Simulation summary

When the Cl-transfer step from adsorbed Al(CH3)Cl2 to the Rh(211) surface, Al(CH3)Cl2* → Al(CH3)Cl* + Cl* is calculated with optB88-vdW//rev-vdW-DF2 (remark: the same calculation in rev-vdW-DF2 missed its lab check), the activation barrier from the adsorbed reactant is 0.05 eV and the energy of the transition state relative to the gas-phase reactant is -2.63 eV.
When a Zn atom (bonded to 4 O at 1.92 to 2.08 Å) in amorphous 4:1:1 indium-gallium-zinc oxide (quenched, defect-free, sample ID 3) is calculated with LAK on r²SCAN geometries (remark: such values missed their lab check; a learned potential made the glass), the quadrupole coupling C_Q of ⁶⁷Zn is 23.8 MHz.
We ran scalar-relativistic LDA on an isolated pair of neutral S and Ga atoms (lowest electronic state found, classical scattering by the repulsive part of the potential, by centre-of-mass energy) (remark: not checked against measurements) and found that its momentum-transfer cross section (at 100 eV) is 3.16 Å², its momentum-transfer cross section (at 300 eV) is 1.86 Å², its momentum-transfer cross section (at 1000 eV) is 0.976 Å² and its momentum-transfer cross section (at 3000 eV) is 0.462 Å².
When monoclinic (P21/c) ZrO2 with Y on 6.25% of the cation sites and compensating vacancies on 1.56% of the O sites (clamped to the polar phase's (111) plane at +1% biaxial strain, in its own lowest orientation, one quasi-random Zr30Y2O63 cell) is calculated with r²SCAN+rVV10 (remark: not checked against measurements), the shortest edge of the pseudocubic cell is 4.985 Å, the middle edge of the pseudocubic cell is 5.124 Å and the longest edge of the pseudocubic cell is 5.323 Å.